First-principles data

* Pb2BeF6 [C2/c]: HSE06 net magnetization 0.00 μB/atom
* SnSe [P3m1]: vdW-DF-cx net magnetization 0.00 μB/atom